DFT results

[r2SCAN] orthorhombic SrFeSbO₅ [Pbam, #55]: energy of formation = -2.06 eV per atom
[r2SCAN] rhombohedral LaAgO₂ [R3̄m, #166]: energy of formation = -2.37 eV per atom
[HSE06+D3] monoclinic AgHg₂InS₄ [Cm, #8]: energy of formation = -0.36 eV per atom
[r2SCAN] orthorhombic Ti₃Zn₂In₂ [Cmmm, #65]: energy of formation = -0.26 eV per atom
[r2SCAN] orthorhombic Nd₃IrSi₂ [Pnma, #62]: energy of formation = -0.85 eV per atom
[r2SCAN+rVV10] monoclinic Be₅Te₃Se₂ [C2, #5]: energy of formation = -0.63 eV per atom
[r2SCAN+rVV10] tetragonal Ba₂HfO₄ [I4/mmm, #139]: energy of formation = -3.51 eV per atom
[r2SCAN] Zr6P2O [C2/m]: energy of formation = -1.44 eV per atom
[r2SCAN+U] triclinic CaNi₈Co₃(PO₄)₈ [P1, #1]: energy of formation = -2.10 eV per atom
[HSE06] tetragonal BeZnGe₂Sb₄ [I4̄2m, #121]: energy of formation = -0.02 eV per atom
[r2SCAN+rVV10] tetragonal CaGe₃ [I4/mmm, #139]: energy of formation = -0.29 eV per atom
[r2SCAN] rhombohedral Zr₄Ta₂C₅ [R3̄m, #166]: energy of formation = -0.91 eV per atom